First-principles data

Q: What does hybrid DFT (HSE06) give for an oxygen–hafnium divacancy (VO–VHf) in hafnium(IV) oxide [Pca2_1, orthorhombic] (charge -3, spin 1/2, on the O site with 3 Hf at a mean 2.10 Å, about C1 symmetry, nucleus: O with 4 Hf at 2.12 to 2.24 Å, 2.24 Å from the atom with the most spin) (remark: the electron may be partly the host's own)?
A: The PAW-sphere p spin population of the atom is 0.005 electrons.

Q: What does hybrid DFT (HSE06) give for an interstitial gold atom (Au_i) in alpha-quartz silicon(IV) oxide (charge 0, spin 1/2, about C1 symmetry, nucleus: O with 2 Si at 1.61 to 1.71 Å, 2.51 Å from the atom with the most spin) (remark: this charge is never the stable one)?
A: The PAW-sphere p spin population of the atom is 0.117 electrons.

Task: estimate the hybrid DFT (HSE06) result for a missing aluminum atom adjacent to a magnesium-for-aluminum substitution (VAl–MgAl) in α-aluminum(III) oxide [R-3c, rhombohedral] (charge -1, spin 1/2, about C1 symmetry, nucleus: O with 3 Al at 1.86 to 1.92 Å, with the most spin) (remark: the ground state is unsure).
Answer: PAW-sphere p spin population of the atom 0.645 electrons